First-principles data

alpha-Al2O3 (R-3c), As on O's site | DD-RSH-CAM | distance from the As atom to its nearest neighbour, O (charge +6) 1.79 Å | displacement of the As atom from the lattice site (charge +6) 1.94 Å | distance from the As atom to its nearest neighbour, O (charge +4) 1.73 Å | displacement of the As atom from the lattice site (charge +4) 1.20 Å
Zn2SnO4 (P4122), As on Sn's site | r2SCAN (remark: this charge state isn't settled) | distance from the As atom to its nearest neighbour, O (charge 0) 1.85 Å | displacement of the As atom from the lattice site (charge 0) 0.08 Å